Task: estimate the ωB97M-V/SMD//B3LYP-D4 with no outer waters result for aqueous [Ta(C6H6O7)(OH)3(H2O)] (distorted octahedral, singlet, ligand bound by 1 alcohol O and 1 carboxyl O, protonated at carboxyl O ×2; ligand, in any protonation state: citrate).
Answer: Wiberg bond order from Ta to the ligand's alcohol O 0.71, Ta–O(carboxyl) Wiberg bond index 0.49, Ta–hydroxido Wiberg BO 0.96 and Wiberg bond index for Ta–O(aqua) 0.32